Si2N2O (Cmc21), Co on Si's site, charge -1, spin 2, about C1 symmetry, nucleus: Co with 1 O at 1.79 Å and 3 N at 1.88 Å, part of the defect and with the most spin | r2SCAN on HSE06 geometries (remark: not checked against measurements) | cobalt-59 electric quadrupole coupling constant eQV_zz/h 157 MHz
wurtzite AlN (P63mc), Co_Al, charge +1, spin 5/2, about C3v symmetry, nucleus: Co with 4 N at 1.90 Å, part of the defect and with the most spin | DD-PBE0 on HSE06 geometries (remark: not checked against measurements) | cobalt-59 electric quadrupole coupling constant eQV_zz/h 13.5 MHz